Crystal & Space group & Case & Functional & Remark & Result \\
\hline
am-HfO$_{2}$ with a surface OH concentration of 6.7 per nm² & - & Br atom (in Br3Si; bonded to Si; one of 3 alike) of reacted SiBr4 (split into Br3Si (on O) and Br (on Hf)), coverage = 0.84/nm2 & r2SCAN on r2SCAN+rVV10 geometries & one small patch, and a learned potential made the glass; other products may be lower & initial-state Bader charge of Br (no core hole) -0.67 e; Bader charge on core-ionised Br, counting the hole's positive charge 0.07 e; gain in QTAIM electron population of the adsorbate due to the core hole (exaggerates the charge transfer) 0.14; max–min spread in initial-state Br 3d5/2 chemical shifts among like atoms 0.17 eV \\
CoAl & Pm-3m & Br bound to the Al vacancy, 8 Co and 6 Al around the bromine atom & r2SCAN & run without spin, though r2SCAN would give the crystal moments & partial charge on bromine from Bader analysis -0.49 e; V$_{Bader}$(Br) 15.2 Å^3 \\
Ti$_{2}$N & P4$_{2}$/mnm & bromine in an interstitial position, Br at its preferred site, with 8 Ti and 4 N in its coordination shell & r2SCAN & - & partial charge on bromine from Bader analysis -0.92 e; V$_{Bader}$(Br) 18.0 Å^3 \\
Ti$_{5}$Si$_{3}$ & P6$_{3}$/mcm & Br bound to the Si vacancy, 9 Ti and 2 Si around the bromine atom & r2SCAN & - & partial charge on bromine from Bader analysis -1.16 e; V$_{Bader}$(Br) 20.8 Å^3 \\